Calculated properties

When the etch step (*O)3SiF + CHF3(g) → (*O)2SiF2 + *OCHF2 (CHF3 breaking the Si-O back bond) on α-cristobalite SiO2(101) with 4.9 single silanols per nm² (1.63 nm² cell) is calculated with transition-state theory on HSE06-D3(BJ)//r²SCAN+rVV10 with a ωB97M-V cluster correction (remark: r2SCAN+rVV10 missed its lab check on barriers), the log10(r/s⁻¹) for barrier crossing per vacant site from the gas at 1 Torr and 25 °C is -44.3, the log10(r/s⁻¹) for barrier crossing per vacant site from the gas at 1 Torr and 250 °C is -24.6, the log10(r/s⁻¹) for barrier crossing per vacant site from the gas at 1 Torr and 600 °C is -13.8, the log base 10 of the per-second reaction rate constant of the adsorbed species at 25 °C is -38.1, the log base 10 of the per-second reaction rate constant of the adsorbed species at 250 °C is -16.6 and the log base 10 of the per-second reaction rate constant of the adsorbed species at 600 °C is -5.1. When the etch step (*Si)(*SiH)2SiH + H2O(g) → (*Si)(*SiH)SiH(OH) + *SiH2 (H2O breaking the Si-Si chain bond) on Si(110), with one H on each top Si atom (1.25 nm² cell) is calculated with transition-state theory on rev-vdW-DF2//r²SCAN+rVV10 (remark: r2SCAN+rVV10 missed its lab check on barriers), the log10(r/s⁻¹) for barrier crossing per vacant site from the gas at 1 Torr and 25 °C is -24.3, the log10(r/s⁻¹) for barrier crossing per vacant site from the gas at 1 Torr and 250 °C is -12.8, the log10(r/s⁻¹) for barrier crossing per vacant site from the gas at 1 Torr and 600 °C is -6.6 and the log base 10 of the per-second reaction rate constant of the adsorbed species at 25 °C is -17.9. We ran transition-state theory on rev-vdW-DF2//r²SCAN+rVV10 on the reaction Si2H6(g) + H* → SiH3* + SiH4(g) (exchange with a surface group; the molecule's Si atom gives one of its own H atoms to the leaving group, and takes the surface's) at a surface Si atom on H-covered Si0.5Ge0.5(001)-2×1, strained to the lattice of Si (−2.0%) (2.36 nm² cell) (remark: not checked against measurements; one random arrangement of the alloy) and found that its log10(rate/s⁻¹) per free site from the gas at 1 Torr, 400 °C is -8.4, its log10(rate/s⁻¹) per free site from the gas at 1 Torr, 600 °C is -5.9, its log10(rate/s⁻¹) per free site from the gas at 1 Torr, 800 °C is -4.2, its log10(rate/s⁻¹) per free site from the gas at 1 Torr, 1000 °C is -3.0, its log10[k(400 °C)/s⁻¹], starting from the adsorbed state is -0.1 and its log10[k(600 °C)/s⁻¹], starting from the adsorbed state is 2.8.